According to PBEsol on HSE06 geometries, a missing oxygen atom neighboring niobium at the hafnium position (v_{O}–Nb_{Hf}) in monoclinic HfO2 (charge -2, spin 1/2, on the O site with 4 Hf at a mean 2.20 Å, about C1 symmetry, nucleus: Hf with 6 O at 2.01 to 2.31 Å, 3.1 Å from the atom with the most spin) (remark: hardly checked against measurements for such a metal; the isotropic part lacks core polarization) has an isotropic ¹⁷⁷Hf hyperfine coupling a of -13.1 MHz and an axial ¹⁷⁷Hf hyperfine coupling b (A∥ = a + 2b) of 0.60 MHz. According to r²SCAN on HSE06 geometries, chromium at the hafnium position (Cr_{Hf}) in ordered Hf0.5Zr0.5O2 [Pc, monoclinic] (polar orthorhombic phase, Hf and Zr in alternate (001) planes, charge +1, spin 1/2, about C1 symmetry, nucleus: Hf with 7 O at 2.09 to 2.26 Å, 3.55 Å from the atom with the most spin) (remark: hardly checked against measurements for such a metal; may be spin-contaminated; the isotropic part lacks core polarization) has an isotropic ¹⁷⁷Hf hyperfine coupling a of 3.91 MHz and an axial ¹⁷⁷Hf hyperfine coupling b (A∥ = a + 2b) of 0.52 MHz.